DFT results

LDA run on (110)-oriented Ir3Sc2Y surface in P4/mmm, No. 123, 4.6 Å film (remark: doubtful) finished: near-Fermi-level density of states (DOS, window half-width ≈ 0.2 eV) = 0.396 states/eV per atom
r²SCAN run on (110)-oriented ZnAuPd2 surface in Fm-3m, No. 225, 4.4 Å film finished: average nearest-neighbour interatomic distance = 2.613 Å, height difference between the highest and lowest nuclei in the film = 2.686 Å, shortest interatomic distance = 2.573 Å
MVS run on 3C-SiC in F-43m, Re substituting for Si, 1 in 27 (remark: doubtful: the moment doesn't fit the electron count, so bands are partly filled on this k-mesh) finished: net μ_spin per cell = 2.333 μB, largest on-site spin moment = 1.525 μB
optB86b-vdW run on PtCuSb in F-43m, No. 216, neutral vacancy on the Cu sublattice, 24-atom cell finished: near-Fermi-level density of states (DOS, window half-width ≈ 0.4 eV) = 0.503 states/eV per atom